Simulation summary

Compound  Space group  System  Method  Remark  Average volume per atom [A^3/atom]
Ba₂AlSiP  P2₁/m, #11  -  LDA  -  30
V₄Pd₅Pt₃  C2, #5  +4.5% isotropic strain within the (001) plane  r2SCAN  -  15
HfCrN  P4/nmm  -  HSE06  -  12
Zn₃Sn₃Se₅Te  C2/m, #12  -  r2SCAN  -  24
Zr2Pt2Se5Te3  Pm  +0.8% uniaxial strain along [100]  r²SCAN+rVV10  -  25
Ta₈Nb₂MoW  I4/mmm, #139  -  PBEsol  -  17
In₄PSb₃  R3m, #160  -  PET-OMat-S (machine-learned potential)  -  34
NbRe₃S₄Se₄  P-6m2, #187  -  rev-vdW-DF2  -  19
Cr₂HfTaC₂N₂  C2/m, #12  -  SevenNet-0 (machine-learned potential)  -  10
CaMg2As2O8  R-3  -  HSE06  -  12
YCrPd₆  P4/mmm, #123  -  r2SCAN  not the ground state  16
Mg₂C₃  Pnnm, #58  12 GPa  PBEsol  -  11